HSE06 gives the ordered Hg0.5Zn0.5S (010) surface in Pmn2_1 (thickness t = 8.0 Å) a calculated band gap of 2.32 eV. r2SCAN gives ZrPt3Al2 in P63/mmc a near-Fermi-level density of states (DOS, window half-width ≈ 0.4 eV) of 0.365 states/eV per atom. MACE-MPA-0 (machine-learned potential) gives a neutral Ga-on-In antisite (site 2 of 5) in In5Ga3P6As2 in Pm (32-atom cell, from the pure elements) a formation energy E_f of -0.22 eV. TM predicts that ZnNiAs in F-43m has a near-Fermi-level density of states (DOS, window half-width ≈ 0.4 eV) of 0.425 states/eV per atom.